Calculated properties

With r2SCAN, we obtain for F occupying the oxygen site in a-InGaZnO₄ cooled from the melt at 3 K/ps (at an O site originally bonded to Zn at 1.97 Å, In at 2.10 Å, In at 2.27 Å, In at 2.45 Å, Fermi level at the conduction band minimum, against ½F2 and ½O2) (remark: a learned potential made the glass; not checked against measurements; one site in one model; includes a lasting rearrangement of the glass) an E_f (q = -1) of -0.26 eV.
Calculations on CH₃CHCHC on Ru(101̄5) with RPBE//rev-vdW-DF2 (remark: the same calculation in rev-vdW-DF2 missed its lab check) yield a formation energy w.r.t. CH₄(g) + H₂(g) of 3.67 eV.
Calculations on the H2O/2OH defect from one additional water molecule in amorphous In-Ga-Zn-O (cation composition 1:2:1) (at a site beside a void where it rests at charge 0 as two hydroxyls, with O bonded to Ga at 1.83 Å, In at 2.09 Å, and O bonded to In at 2.13 Å, In at 2.28 Å, Fermi level at the conduction band minimum, against water vapour) with HISS (remark: a learned potential made the glass; not checked against measurements, and a related check on crystals missed; without dispersion; one site in one model) yield an E_f (q = 0) of -0.95 eV.
Calculations on MoO(C₂H₄)Cl₂ on Mo(110) with optB88-vdW//rev-vdW-DF2 (remark: the same calculation in rev-vdW-DF2 missed its lab check) yield a ΔE_form, energy zero set by solid Mo and CH₄, HCl, H₂O and H₂ gases of -3.45 eV.
Calculations on Ru(CH3C(CH2)CH3)Cl3 adsorbed on Al-terminated RuAl(100) with RPBE//rev-vdW-DF2 (remark: the same calculation in rev-vdW-DF2 missed its lab check) yield a ΔEf [Ru(s), CH₄(g), HCl(g), H₂(g) reference] of 0.64 eV.
With RPBE//rev-vdW-DF2, we obtain for SiH₃ on acac-precovered Rh(111) (1.9 acac/nm²) (1.57 nm² cell, acac: acetylacetonate) (remark: the same calculation in rev-vdW-DF2 missed its lab check on clean surfaces; an adsorbed state may be short-lived) a formation energy w.r.t. SiH₄(g) + H₂(g) of -1.08 eV.
Calculations on IrH(PF₃)₂ on Ir(111) with optB88-vdW//rev-vdW-DF2 (remark: the same calculation in rev-vdW-DF2 missed its lab check; some starts fell apart, so it may be short-lived) yield a ΔEf [Ir(s), HF(g), PH₃(g), H₂(g) reference] of -5.75 eV.
Calculations on Ti(CH3CH(CH3)O)2(NH2) adsorbed on N/Ti-terminated TiN(100) with rev-vdW-DF2 (remark: this method missed its lab check) yield a ΔE_form, energy zero set by solid Ti and CH₄, H₂O, NH₃ and H₂ gases of -0.64 eV.